Calculated properties

1. SrCuInTe3 (P21/m): r²SCAN+rVV10 elastic constant C44 20.0 GPa, elastic constant C55 22.5 GPa, elastic constant C66 28.6 GPa, elastic constant C15 2.8 GPa, elastic constant C25 1.9 GPa, elastic constant C35 2.2 GPa
2. Ca5Zn3 (P4/mmm): r2SCAN mean Bader atomic volume of calcium 18.9 Å^3, mean Bader atomic volume of zinc 45.3 Å^3